| Crystal | Symmetry | System | Functional | Remark | Result |
|---|---|---|---|---|---|
| RhCu<sub>2</sub>Al<sub>3</sub> intermetallic | P-3m1 | - | mBEEF | - | electronic DOS in a window of about ±0.2 eV centered on the Fermi energy 0.222 states/eV per atom |
| lanthanum cobalt nickel oxide (La<sub>2</sub>CoNiO<sub>6</sub>) | R-3 | shear strain of +3.6% between the [11-20] and [1-100] directions | optB88-vdW | - | electronic DOS in a window of about ±0.2 eV centered on the Fermi energy 0.647 states/eV per atom; spin polarization near the Fermi level -48.33 %; largest on-site spin moment 0.969 μB |
| MnP-type PtGe | Pnma | -1.5% biaxial strain in the (100) plane | r²SCAN+SOC | - | electronic DOS in a window of about ±0.2 eV centered on the Fermi energy 0.234 states/eV per atom; strain energy per atom 4.720 meV/atom; avg. in-plane stress (+ = tension) -3.179 GPa |
| NbSi | Cmcm | - | r²SCAN+SOC | - | electronic DOS in a window of about ±0.2 eV centered on the Fermi energy 0.508 states/eV per atom; average Fermi velocity 5.455 10⁵ m/s |
| ZrSnS<sub>2</sub>Te<sub>2</sub> | P3m1 | ε_[11-20] = -1.5%, uniaxial | DFT-LDA | - | electronic DOS in a window of about ±0.2 eV centered on the Fermi energy 0.247 states/eV per atom; strain energy per atom 1.469 meV/atom; tension-positive uniaxial stress -1.096 GPa |
| TiMoNbIr intermetallic | F-43m | using the TiTaNbIr cell parameters | DFT (PBEsol) | - | electronic DOS in a window of about ±0.2 eV centered on the Fermi energy 0.669 states/eV per atom; average Fermi velocity 2.909 10⁵ m/s; directionally averaged bare plasma frequency 3.428 eV; bulk resistivity × MFP, directional mean 15.18 10⁻¹⁶ Ω m² |
| HfZn | P4/mmm | on the lattice of TiZn | DFT (PBEsol) | - | electronic DOS in a window of about ±0.2 eV centered on the Fermi energy 0.712 states/eV per atom; average Fermi velocity 5.278 10⁵ m/s; directionally averaged bare plasma frequency 6.684 eV; free-carrier plasma energy in the ab plane 7.399 eV; unscreened plasma frequency along c 4.952 eV; bulk resistivity × MFP, directional mean 7.158 10⁻¹⁶ Ω m² |
| Pt<sub>2</sub>CuAl<sub>2</sub> intermetallic | P3m1 | - | HSE06 hybrid DFT | - | electronic DOS in a window of about ±0.2 eV centered on the Fermi energy 0.404 states/eV per atom |
| La3Cu | P4/mmm | - | WC | - | electronic DOS in a window of about ±0.2 eV centered on the Fermi energy 1.463 states/eV per atom; average Fermi velocity 3.062 10⁵ m/s |
| zirconium tin selenide (ZrSn<sub>2</sub>Se<sub>6</sub>) | R-3 | - | rVV10 | - | electronic DOS in a window of about ±0.2 eV centered on the Fermi energy 0.344 states/eV per atom; Voigt–Reuss–Hill shear modulus 12.76 GPa; modulus of elasticity (Hill average) 33.98 GPa; second-order elastic constant C<sub>11</sub> 77.76 GPa; second-order elastic constant C<sub>12</sub> 29.51 GPa; second-order elastic constant C<sub>13</sub> 22.35 GPa |
| TiRu<sub>2</sub>IrAl<sub>2</sub> intermetallic | Cmmm | - | optB86b-vdW | - | electronic DOS in a window of about ±0.2 eV centered on the Fermi energy 0.373 states/eV per atom |
| NiCuIn intermetallic | F-43m | - | MS2 | - | electronic DOS in a window of about ±0.2 eV centered on the Fermi energy 0.519 states/eV per atom; average Fermi velocity 7.376 10⁵ m/s |
| Cu<sub>3</sub>InAl<sub>2</sub> intermetallic | P4/mmm | - | HSE12s | - | electronic DOS in a window of about ±0.2 eV centered on the Fermi energy 0.224 states/eV per atom |
| Ti2N | P-3m1 | - | HSE12s | - | electronic DOS in a window of about ±0.2 eV centered on the Fermi energy 0.681 states/eV per atom; average Fermi velocity 3.094 10⁵ m/s |
| iridium germanide (IrGe) | P2<sub>1</sub>3 | - | optB88-vdW | - | electronic DOS in a window of about ±0.2 eV centered on the Fermi energy 0.231 states/eV per atom |
| TiP-type zirconium monoarsenide | - | - | rev-vdW-DF2 | - | electronic DOS in a window of about ±0.2 eV centered on the Fermi energy 0.321 states/eV per atom |
| Mg<sub>3</sub>Cu<sub>2</sub>In intermetallic | P4/mmm | ε<sub>biax</sub> = +1.5% in the (001) plane, all other strains zero | MS0 | - | electronic DOS in a window of about ±0.2 eV centered on the Fermi energy 0.294 states/eV per atom |
| Sn<sub>2</sub>GePb<sub>5</sub> | Cmm2 | - | DFT (PBEsol) | - | electronic DOS in a window of about ±0.2 eV centered on the Fermi energy 0.227 states/eV per atom |
| PtNi<sub>4</sub> intermetallic | I4/m | ε_[110] = -1.5%, uniaxial | HSE06 hybrid DFT | - | electronic DOS in a window of about ±0.2 eV centered on the Fermi energy 0.297 states/eV per atom; spin polarization near the Fermi level -26.61 %; largest on-site spin moment 1.094 μB; strain energy per atom 0.098 meV/atom; tension-positive uniaxial stress 0.019 GPa |
| FeSb<sub>2</sub> (iron diantimonide) | I4/mcm | - | PBEsol+SOC | - | electronic DOS in a window of about ±0.2 eV centered on the Fermi energy 0.835 states/eV per atom; largest on-site spin moment 2.376 μB; largest single-atom μ<sub>orb</sub> (magnitude) 0.107 μB |
| Mo<sub>2</sub>RhNi intermetallic | I4/mmm | - | DFT (PBEsol) | doubtful: the average over energy may be far from the value at the Fermi level itself, and can even change the other way | electronic DOS in a window of about ±0.2 eV centered on the Fermi energy 0.956 states/eV per atom; average Fermi velocity 3.673 10⁵ m/s |
| HfTi<sub>3</sub> intermetallic | Cmcm | - | mBEEF | - | electronic DOS in a window of about ±0.2 eV centered on the Fermi energy 0.975 states/eV per atom |
| La3In2Ga | P-3m1 | +1.5% uniaxial strain along [11-20], other dimensions held | DFT-LDA | - | electronic DOS in a window of about ±0.2 eV centered on the Fermi energy 0.681 states/eV per atom |
| scandium hafnium bismuth antimonide (Sc<sub>2</sub>Hf<sub>2</sub>BiSb) | I4mm | - | r2SCAN meta-GGA | - | electronic DOS in a window of about ±0.2 eV centered on the Fermi energy 0.883 states/eV per atom |
| δ-hafnium nitride | - | ε_[111] = -1.2%, uniaxial | PBEsol+SOC | - | electronic DOS in a window of about ±0.2 eV centered on the Fermi energy 0.291 states/eV per atom; average Fermi velocity 10.95 10⁵ m/s; strain energy per atom 1.773 meV/atom; tension-positive uniaxial stress -4.074 GPa |
| TaNb<sub>3</sub> intermetallic | P4/nmm | using the TaW<sub>3</sub> cell parameters | optB86b-vdW | - | electronic DOS in a window of about ±0.2 eV centered on the Fermi energy 1.387 states/eV per atom |
| Cd<sub>5</sub>SSe<sub>2</sub>Te<sub>2</sub> | R3m | - | r2SCAN meta-GGA | - | electronic DOS in a window of about ±0.2 eV centered on the Fermi energy 0.175 states/eV per atom |
| Zr<sub>2</sub>Fe<sub>2</sub>Al intermetallic | Immm | under uniaxial strain of +3% in the [100] direction, other dimensions fixed | DFT-LDA | - | electronic DOS in a window of about ±0.2 eV centered on the Fermi energy 0.773 states/eV per atom |
| Ca<sub>2</sub>CuO<sub>3</sub> (dicalcium cuprate) | Immm | - | HSEsol | - | electronic DOS in a window of about ±0.2 eV centered on the Fermi energy 0.084 states/eV per atom |
| GeMo<sub>3</sub>C<sub>3</sub>Sn | Amm2 | - | HSE06 hybrid DFT | - | electronic DOS in a window of about ±0.2 eV centered on the Fermi energy 0.214 states/eV per atom |
| HfNbMo<sub>2</sub> intermetallic | P4/mmm | - | HSE06 hybrid DFT | - | electronic DOS in a window of about ±0.2 eV centered on the Fermi energy 0.905 states/eV per atom; average Fermi velocity 5.319 10⁵ m/s |
| tungsten silicide (W<sub>3</sub>Si<sub>4</sub>) | I4/mmm | - | HISS+SOC | - | electronic DOS in a window of about ±0.2 eV centered on the Fermi energy 0.143 states/eV per atom |